Computed values

r2SCAN predicts that BaPbGeO4 in P212121 has a conduction-band effective mass of 1.80 m0.
r²SCAN+U predicts that CuTi3Sn2(PO4)6 in P1 has a conduction-band effective mass of 16.00 m0.
r²SCAN+U predicts that Na2SrMnV2O8 in P21/c has a conduction-band effective mass of 9.60 m0.
r²SCAN+rVV10 predicts that K3LaY2Te6 in C2/m has a conduction-band effective mass of 0.54 m0.
r²SCAN+rVV10 predicts that UHSI in R3m has a conduction-band effective mass of 8.00 m0.
r2SCAN predicts that CaNb3O6 in Immm has a conduction-band effective mass of 1.70 m0.
r²SCAN+U gives NaAg2UCl8 in P-1 a conduction-band effective mass of 13.00 m0.
r2SCAN gives K6O(SO4)2 in Fm-3m a conduction-band effective mass of 0.58 m0.
r²SCAN+rVV10 predicts that BaAu2SiSe3S in P1 has a conduction-band effective mass of 0.29 m0.
r²SCAN+rVV10 gives NH4(H3PO4)(H2PO4) in P21/c a conduction-band effective mass of 0.52 m0.
r²SCAN+rVV10 gives Sr3SnS4 in I4/mmm a conduction-band effective mass of 0.23 m0.
r²SCAN+rVV10 predicts that Mg3CdBr8 in R-3m has a conduction-band effective mass of 0.40 m0.
r2SCAN predicts that K6CdO4 in P63mc has a conduction-band effective mass of 0.45 m0.
r2SCAN gives Dy3CuGeS7 in P63 a conduction-band effective mass of 0.78 m0.
r²SCAN+U predicts that Ca2Fe(BO3)2 in C2/m has a conduction-band effective mass of 25.00 m0.
r2SCAN predicts that NaAgZnCl4 in Imma has a conduction-band effective mass of 0.36 m0.
r2SCAN gives K2Y(CO3)(PO4) in P21/m a conduction-band effective mass of 0.61 m0.
r²SCAN+rVV10 predicts that Rb3OCl in Pnma has a conduction-band effective mass of 0.40 m0.
r2SCAN predicts that KYO2 in P63/mmc has a conduction-band effective mass of 0.78 m0.
r2SCAN gives Li4ErY3Se8 in R-3m a conduction-band effective mass of 0.51 m0.
r²SCAN+rVV10 predicts that Rb2(N3)I in P4/mbm has a conduction-band effective mass of 0.76 m0.
r2SCAN predicts that K2Pt(CO3)2 in C2/m has a conduction-band effective mass of 0.89 m0.
r²SCAN+rVV10 gives Ba2NBr in R3m a conduction-band effective mass of 0.71 m0.
r²SCAN+rVV10 predicts that Li4RaBi2 in R-3m has a conduction-band effective mass of 0.36 m0.
r2SCAN predicts that KCmS4 in P4/nbm has a conduction-band effective mass of 0.79 m0.
r²SCAN+U+rVV10 gives Cs3SrCr2Cl9 in C2 a conduction-band effective mass of 1.90 m0.
r²SCAN+rVV10 predicts that RbPaBi2 in R-3m has a conduction-band effective mass of 14.00 m0.
r2SCAN predicts that CdTa(BF4)F6 in P21/c has a conduction-band effective mass of 34.00 m0.
r²SCAN+rVV10 gives Ca5Sb3F in I4/mcm a conduction-band effective mass of 0.59 m0.
r²SCAN+rVV10 predicts that C6H6Cl2FeN2S2 in C2/c has a conduction-band effective mass of 19.00 m0.
r²SCAN+rVV10 gives Ba2PdPH in P21/m a conduction-band effective mass of 0.68 m0.
r²SCAN+rVV10 gives GdPoCl in P4/nmm a conduction-band effective mass of 0.55 m0.